1. (001)-oriented TiO₂/SnO₂ superlattice in the rutile structure, 1 and 1 cation planes in turn, stress-free: PBEsol (remark: not checked against measurements) E_form from 0.5 rutile-type TiO₂ + 0.5 rutile-type SnO₂ 52.7 meV per formula unit